Calculated properties

r2SCAN+rVV10 gives triclinic (NH₄)₂Cu₂P₆O₁₈·8H₂O in P1̄ a gap slope with pressure of 1.1 meV/GPa, a calculated gap slope with log volume of -0.04 eV, a calculated least direct gap slope with log volume of 0.04 eV and a hydrostatic bulk modulus of 35.7 GPa. r2SCAN+rVV10 predicts that monoclinic C₅H₁₂AlN in P2₁/c has a gap slope with pressure of -235 meV/GPa, a calculated gap slope with log volume of 2.14 eV, a calculated least direct gap slope with log volume of 1.59 eV and a hydrostatic bulk modulus of 9.1 GPa. r2SCAN gives monoclinic CuF2 in P21/c a gap slope with pressure of -35.4 meV/GPa, a calculated gap slope with log volume of 2.84 eV, a calculated least direct gap slope with log volume of 2.48 eV, a log moment slope with log volume of 0.05 and a hydrostatic bulk modulus of 80.3 GPa. r2SCAN+U gives orthorhombic Al1 Co2 O4 in Imma a gap slope with pressure of 1.9 meV/GPa, a calculated gap slope with log volume of -0.40 eV, a calculated least direct gap slope with log volume of -0.47 eV, a log moment slope with log volume of 1.20 and a hydrostatic bulk modulus of 212 GPa. r2SCAN+U predicts that triclinic Ba1 Mn2 O14 P4 in P1̄ has a gap slope with pressure of 14.9 meV/GPa, a calculated gap slope with log volume of -0.82 eV, a calculated least direct gap slope with log volume of -0.90 eV, a log moment slope with log volume of 0.09 and a hydrostatic bulk modulus of 55.2 GPa. r2SCAN predicts that trigonal In1 Nb1 O6 Ti1 in P3̄1c has a gap slope with pressure of 14.2 meV/GPa, a calculated gap slope with log volume of -2.51 eV, a calculated least direct gap slope with log volume of -3.07 eV and a hydrostatic bulk modulus of 176 GPa. r2SCAN+U predicts that trigonal Co1 F6 Sr1 Zn1 in P3̄1c has a gap slope with pressure of -4.5 meV/GPa, a calculated gap slope with log volume of 0.34 eV, a calculated least direct gap slope with log volume of 0.31 eV, a log moment slope with log volume of -0.01 and a hydrostatic bulk modulus of 74.0 GPa. r2SCAN gives tetragonal Ag2 Ba2 F2 Se1 Te1 in P4mm a gap slope with pressure of 61.2 meV/GPa, a calculated gap slope with log volume of -2.95 eV, a calculated least direct gap slope with log volume of -2.95 eV and a hydrostatic bulk modulus of 48.2 GPa. r2SCAN+rVV10 predicts that LiEuPSe4 in Ama2 has a gap slope with pressure of -18.6 meV/GPa, a calculated gap slope with log volume of 0.54 eV, a calculated least direct gap slope with log volume of 0.51 eV, a log moment slope with log volume of 0.02 and a hydrostatic bulk modulus of 28.9 GPa. r2SCAN predicts that double perovskite La₂MgGeO₆ has a gap slope with pressure of 1.8 meV/GPa, a calculated gap slope with log volume of -0.29 eV, a calculated least direct gap slope with log volume of 0.13 eV and a hydrostatic bulk modulus of 168 GPa. r2SCAN+rVV10 predicts that trigonal S1 Se1 W1 in P3̄m1 has a gap slope with pressure of -94.6 meV/GPa, a calculated gap slope with log volume of 3.80 eV, a calculated least direct gap slope with log volume of -0.65 eV and a hydrostatic bulk modulus of 40.2 GPa. r2SCAN+U gives Y2NiAlO6 in P21/c a gap slope with pressure of 5.2 meV/GPa, a calculated gap slope with log volume of -0.98 eV, a calculated least direct gap slope with log volume of -1.44 eV, a log moment slope with log volume of 1.78 and a hydrostatic bulk modulus of 188 GPa. r2SCAN predicts that tetragonal Bi4 Pt4 Ti3 in I4̄2m has a gap slope with pressure of 13.8 meV/GPa, a calculated gap slope with log volume of -1.60 eV and a hydrostatic bulk modulus of 116 GPa. r2SCAN+rVV10 predicts that Zn4(C2O4)(PO4)2·2H2O in P21/c has a gap slope with pressure of -42.5 meV/GPa, a calculated gap slope with log volume of 2.67 eV, a calculated least direct gap slope with log volume of 2.56 eV and a hydrostatic bulk modulus of 62.9 GPa. r2SCAN gives orthorhombic Cd3 O4 Zn1 in Pmn2₁ a gap slope with pressure of 0.8 meV/GPa, a calculated gap slope with log volume of -0.10 eV, a calculated least direct gap slope with log volume of -0.10 eV and a hydrostatic bulk modulus of 116 GPa. r2SCAN gives monoclinic As1 Ca1 Zn1 in C2/m a gap slope with pressure of 3.5 meV/GPa, a calculated gap slope with log volume of -0.19 eV, a calculated least direct gap slope with log volume of 1.13 eV and a hydrostatic bulk modulus of 55.3 GPa.